First-principles data

PBEsol run on Sc2InAlN4 (I-4m2), -0.8% biaxial strain in the (100) plane finished: lowest optical phonon at the zone centre (negative if imaginary) = -149.1 cm⁻¹, mean electronic relative permittivity = 8.538, long-wavelength refractive index (mean over directions) = 2.922
MACE-MPA-0 (machine-learned potential) run on ordered Mg0.2Zn0.8O (I-4, tetragonal) finished: lowest optical phonon at the zone centre (negative if imaginary) = 126.8 cm⁻¹
PBEsol run on ordered Al1.5Ga0.5O3 (R3, rhombohedral), at a pressure of 12 GPa finished: lowest optical phonon at the zone centre (negative if imaginary) = 229.7 cm⁻¹, mean electronic relative permittivity = 3.448, long-wavelength refractive index (mean over directions) = 1.857, birefringence (extraordinary less ordinary index) = -0.019
GFN1-xTB (tight binding) run on NbWSe4 (niobium tungsten selenide) (P-6m2, hexagonal), biaxially strained by -1.2% in the (0001) plane finished: lowest optical phonon at the zone centre (negative if imaginary) = 13.22 cm⁻¹
PET-OMAD-S (machine-learned potential) run on C1 Si3 (R3m, rhombohedral), -2% axial strain in the [0001] direction finished: lowest optical phonon at the zone centre (negative if imaginary) = 137.7 cm⁻¹
PBEsol run on ordered ZnS0.5Te0.5 (P3m1, trigonal) finished: lowest optical phonon at the zone centre (negative if imaginary) = 52.11 cm⁻¹
PBEsol run on Mg2HfTiO6 (I4/m) finished: lowest optical phonon at the zone centre (negative if imaginary) = -265.7 cm⁻¹, mean electronic relative permittivity = 5.310, long-wavelength refractive index (mean over directions) = 2.304, birefringence (extraordinary less ordinary index) = 0.000
r2SCAN run on Li-Mg compound LiMg7 (P-6m2, hexagonal), biaxially strained by +1% in the (0001) plane finished: lowest optical phonon at the zone centre (negative if imaginary) = 102.2 cm⁻¹
PET-MAD-S 1.6 (machine-learned potential) run on AgAl (Pmmn), +2.4% biaxial strain in the (010) plane finished: lowest optical phonon at the zone centre (negative if imaginary) = 94.15 cm⁻¹
PBE+D3(BJ) run on In4Te2SeS (P3m1) finished: lowest optical phonon at the zone centre (negative if imaginary) = 17.71 cm⁻¹
PBE run on BiI3, sheet finished: lowest optical phonon at the zone centre (negative if imaginary) = 25.70 cm⁻¹
SevenNet-0 (machine-learned potential) run on Pt-Rh-Ni-Al compound PtRhNiAl3 (P3m1, trigonal) finished: lowest optical phonon at the zone centre (negative if imaginary) = 53.63 cm⁻¹
PBEsol run on GaAlN2 (R3m), +3% biaxial strain in the (11-20) plane, other dimensions held finished: lowest optical phonon at the zone centre (negative if imaginary) = 176.9 cm⁻¹
SevenNet-0 (machine-learned potential) run on CuNbWO6 (copper niobium tungsten oxide) (R3, rhombohedral) finished: lowest optical phonon at the zone centre (negative if imaginary) = 50.26 cm⁻¹
SevenNet-0 (machine-learned potential) run on ordered Hf0.5Zr0.5GeO4 (C2/m, monoclinic) finished: lowest optical phonon at the zone centre (negative if imaginary) = -73.37 cm⁻¹
PET-OMat-S (machine-learned potential) run on Mn-Fe-Pt-Zn compound Mn2FePtZn4 (Pmmm, orthorhombic) finished: lowest optical phonon at the zone centre (negative if imaginary) = 72.45 cm⁻¹
MACE-MPA-0 (machine-learned potential) run on ordered CdSe0.5Te0.5 (R3m, rhombohedral) finished: lowest optical phonon at the zone centre (negative if imaginary) = 29.76 cm⁻¹
r2SCAN run on CuGa5Se8 (copper gallium selenide) (F-43m, cubic), with the lattice vectors of CuAl5Se8 finished: lowest optical phonon at the zone centre (negative if imaginary) = 47.75 cm⁻¹
r2SCAN run on ordered TiSi0.5Ge0.5 (P-6m2, hexagonal), biaxially strained by -0.8% in the (0001) plane finished: lowest optical phonon at the zone centre (negative if imaginary) = 185.1 cm⁻¹
r2SCAN run on SnZrO3 (tin zirconium oxide) (R3m, rhombohedral), (0001) biaxial strain, ε∥ = +1%, ε⊥ = 0 finished: lowest optical phonon at the zone centre (negative if imaginary) = 147.9 cm⁻¹, mean electronic relative permittivity = 5.298, long-wavelength refractive index (mean over directions) = 2.302, birefringence (extraordinary less ordinary index) = -0.114
PBE+D3(BJ) run on Ge1 S1 Se1 (P3m1, trigonal) finished: lowest optical phonon at the zone centre (negative if imaginary) = 142.3 cm⁻¹
CHGNet 0.3.0 (machine-learned potential) run on rutile NiF2, biaxially strained by +1% in the (001) plane finished: lowest optical phonon at the zone centre (negative if imaginary) = 61.37 cm⁻¹
MACE-MPA-0 (machine-learned potential) run on FeVAs2 (iron vanadium arsenide) (Pmn2_1, orthorhombic) finished: lowest optical phonon at the zone centre (negative if imaginary) = 104.0 cm⁻¹
PBE run on Ge1 O4 Zr1 (P-4m2, tetragonal) finished: lowest optical phonon at the zone centre (negative if imaginary) = 60.37 cm⁻¹